Calculated properties

| compound | symmetry | system | method | remark | result |
|---|---|---|---|---|---|
| rhombohedral LaGaO$_3$ | - | neutral Ga vacancy (V$_{Ga}$), Ga-rich growth conditions | r2SCAN | - | unrelaxed formation energy 10.45 eV; change of net moment 1 μB |
| YFe$_2$O$_4$ | No. 12 | - | r2SCAN+U | - | volume 12.6 Å³ per atom |
| theta-Al$_2$O$_3$ | - | Mg-vacancy pair (Mg$_{Al}$–V$_{Al}$) | HSE06 | Mg_Al–v_Al(-3) may not be converged; Mg_Al–v_Al can rearrange into a lower defect | transition level above valence band (-2/-3) 2.16 eV; transition level below conduction band (-2/-3) 4.41 eV |
| cubic double perovskite Ba$_2$MgWO$_6$ | - | Ba vacancy (V$_{Ba}$), growth conditions giving the lowest defect formation energy | r2SCAN with HSE06 band edges | further charges may be stable | formation energy with Fermi level at valence band top (charge +2) 2.60 eV; formation energy with Fermi level at valence band top (charge +1) 3.39 eV; formation energy with Fermi level at valence band top (charge 0) 4.49 eV; formation energy with Fermi level at valence band top (charge -1) 4.74 eV; formation energy with Fermi level at valence band top (charge -2) 5.82 eV |
| CaIrSi$_3$ | No. 107 | (101) surface, top layer Ca, then Si and, on the other side, top layer Si, then Si and Ir | r2SCAN | - | mean surface energy 1.21 J/m²; mean tensile surface stress averaged over directions 1.2 N/m |
| Ag$_2$Cr$_2$O$_7$ | No. 2 | (10-1) surface, top layer O (out of CrO), then O, O, Cr (out of CrO) and CrO | r2SCAN | - | calculated gap at face 1.46 eV |
| ZnAlAsSe | R3m | Al vacancy, in the growth that favours it most | r2SCAN with HSE06 band edges | - | formation energy with Fermi level at valence band top (charge +3) 1.60 eV; formation energy with Fermi level at valence band top (charge +2) 2.39 eV; formation energy with Fermi level at valence band top (charge 0) 3.43 eV; formation energy with Fermi level at valence band top (charge -1) 4.25 eV; formation energy with Fermi level at valence band top (charge -2) 5.27 eV; formation energy with Fermi level at valence band top (charge -3) 7.11 eV |
| bixbyite In$_2$O$_3$ | - | C-F pair (C$_{O}$–F$_{i}$) | HSE06 | C_O–F_i(+3) can rearrange into a lower defect; C_O–F_i(+3) may not be converged | net spin moment (charge +3) 0 μB |